According to r²SCAN+rVV10+SOC, KSc2NbO6 (C2/m) has a mean atomic volume of 12.4 Å3/atom.